Calculated properties

## Ge substituting for Rh at the Σ3 (112)[1-10] symmetric tilt grain boundary in CsCl-type RhAl, one solute atom per 0.87 nm²
r2SCAN results
remark: not checked against measurements
impurity segregation energy at the most favourable site with respect to a substitutional lattice site in bulk RhAl (negative = exothermic): -1.30 eV

## Cu substitution for Al at the coincidence-lattice interface between RhAl(110) and O-terminated α-quartz SiO2(0001), one solute atom per 1.25 nm², matched at 10:6 surface cells, rotated by 0°, SiO2 strained by 0.9% and -1.1%
PBEsol results
remark: not checked against measurements; an idealized interface, with no sites tried inside the SiO2; the partner has distorted
impurity segregation energy at the most favourable site with respect to a substitutional lattice site in bulk RhAl (negative = exothermic): 0.72 eV